Cs$_{11}$La$_{13}$N$_{2}$Se$_{3}$S$_{20}$ in Pm by r2SCAN => electronic permittivity by r2SCAN 4.72
ZnAlSiN$_{3}$ in I-42d by r2SCAN => electronic permittivity by r2SCAN 4.66